Calculated properties

- KCu5V3O13 in P-1: r2SCAN electron effective mass for density of states calculations 4.6 m_e, effective density of states in the conduction band at room temperature 2.4e+20 per cm³, energy difference from the first conduction band to the next with the same spin 0.02 eV, hole mass 33 m_e, valence-band density-of-states effective mass 14 m_e, hole effective density of states (Nv) at room temperature 1.4e+21 per cm³